DFT results

- MoC (No. 187), Ir solute, rich limits set by the pure elements or spontaneous vacancies, ignoring other compounds: RPBE on r²SCAN geometries (remark: the same calculation in r2SCAN missed its lab check) Q (V_Mo mechanism, equilibrium, Mo-rich, from the most stable site) 8.47 eV, C-rich equilibrium activation enthalpy of diffusion via V_Mo, with its most stable site as the zero of energy 8.10 eV
- Mo$_3$Si (No. 223), In solute, rich limits set by the pure elements or spontaneous vacancies, ignoring other compounds: RPBE on r²SCAN geometries (remark: the same calculation in r2SCAN missed its lab check; this route is in doubt) Q (V_Mo mechanism, equilibrium, Mo-rich, from the most stable site) 5.96 eV, Si-rich equilibrium activation enthalpy of diffusion via V_Mo, with its most stable site as the zero of energy 3.92 eV
- Mo$_2$C (No. 60), Ge solute, rich limits set by the pure elements or spontaneous vacancies, ignoring other compounds: DFT-r2SCAN (remark: this method missed its lab check) Q (V_Mo mechanism, equilibrium, Mo-rich, from the most stable site) 4.81 eV, C-rich equilibrium activation enthalpy of diffusion via V_Mo, with its most stable site as the zero of energy 4.56 eV